Simulation summary

Formula, Case, Functional, Remark, Result
the reaction Cu(cyclo[CCHCHCHCH])(P(CH3)3)* → Cu(P(CH3)3)* + cyclo[CCHCHCHCH]* on Cu(111), -, RPBE//rev-vdW-DF2, this method puts whole depositions too far uphill, "energy change of the surface reaction, each species adsorbed on its own 0.63 eV"
Si-H-terminated α-cristobalite SiO2(101) (4.9 groups/nm²), "reaction Si-H* + MoOCl4 → Si-Cl* + MoHOCl3, 1.63 nm² surface unit cell", r2SCAN+rVV10, not checked against measurements, ΔE_r for forming the adsorbed products from the non-interacting reactants -0.68 eV; ΔE_r for non-interacting reactants going to non-interacting products -0.34 eV; product desorption energy 0.34 eV
the reaction CH3C(C)CH* + O* → CH2C(C)CH* + OH* on Ru(10-15), -, r2SCAN+rVV10//rev-vdW-DF2, not checked against measurements, "energy change of the surface reaction, each species adsorbed on its own 0.63 eV"
Mo(110) + (2×1)-O(3-fold hollow) at θ = 1/2, "reaction Hf(NMe2)4 → C8H23HfN4* + H* (by C-H scission, with the H going to the surface's O; Hf(NMe2)4 = tetrakis(dimethylamido)hafnium), 1.12 nm² surface unit cell", optB88-vdW//r2SCAN+rVV10, not checked against measurements; other bonds change too, ΔE_r for forming the adsorbed products from the non-interacting reactants -2.15 eV
amorphous WO3 with 4.1 × 10¹⁴ OH/cm² (model of W native oxide), "reaction Hf(OtBu)4 → Hf(OtBu)3* + OtBu* (Hf(OtBu)4 = tetrakis(tert-butoxo)hafnium), 1.46 nm² surface unit cell", ωB97M-V//r2SCAN+rVV10, not checked against measurements; one patch of a glass that a learned potential made, ΔE_r for forming the adsorbed products from the non-interacting reactants -1.48 eV
hydroxylated monoclinic HfO2(-111) with 2.3×10¹⁴ cm⁻² terminal and 2.3×10¹⁴ cm⁻² bridging OH groups, "reaction O-H* + O-MoO2Cl* → (O)2MoO2* + HCl (later ligand exchange; following O-H* + MoO2Cl2 → O-MoO2Cl* + HCl; the grafted Mo is bonded to two O of the surface), surface cell area 1.31 nm²", ωB97M-V//r2SCAN+rVV10, not checked against measurements, "ΔE_rxn (separated products) 1.89 eV; ΔE_rxn (separated products, best site found) 1.58 eV; reaction energy, final state = products on the surface before desorption 2.93 eV"
the reaction H2* → 2 H* on Rh(111) precovered with 7.9 H per nm², 1.01 nm² cell, RPBE//rev-vdW-DF2, not checked against measurements, "energy change of the surface reaction, each species adsorbed on its own -0.51 eV"
O-terminated TiN(111) with 1 ML O on the sites of the next N layer and H on 1/3 of the O atoms, "reaction O-H* + Hf(NMe2)4 → O-Hf(NMe2)3* + HNMe2 (with further changes of bonds; Hf(NMe2)4 = tetrakis(dimethylamido)hafnium), 0.93 nm² surface unit cell", r2SCAN+rVV10, not checked against measurements; other bonds change too, ΔE_r for non-interacting reactants going to non-interacting products -3.21 eV
hydroxylated alpha-Al2O3 (0001) surface with 15.3 bridging OH groups per square nanometre, "reaction O-H* + O-Si(OEt)3* → (O)2Si(OEt)2* + EtOH (later ligand exchange; following O-H* + Si(OEt)4 → O-Si(OEt)3* + EtOH; the grafted Si is bonded to one O of the surface), surface cell area 1.37 nm²", HSE06-D3(BJ)//r2SCAN+rVV10, not checked against measurements, "ΔE_rxn (separated products) 1.00 eV; ΔE_rxn (separated products, best site found) 0.93 eV; reaction energy, final state = products on the surface before desorption 0.29 eV; E_des of the gaseous product 0.71 eV"
"fragmentation of surface-bound Ti(CH3)2 into surface-bound Ti(CH3) and CH3 on the Si-terminated (021) plane of C49-type TiSi2 (a shortest, b longest)", -, rev-vdW-DF2, this method puts whole depositions too far uphill; a bond is so stretched that an adsorbate may be little more than its pieces, "energy change of the surface reaction, each species adsorbed on its own -0.64 eV"
H-transfer step N2H4(ad) + hfac(ad) → NH2NH(ad) + hfacH(ad) on the (211) facet of Ir, "Hhfac: hexafluoroacetylacetone (enol), hfac: hexafluoroacetylacetonate", optB88-vdW//rev-vdW-DF2, not checked against measurements, "energy change of the surface reaction, each species adsorbed on its own -0.09 eV"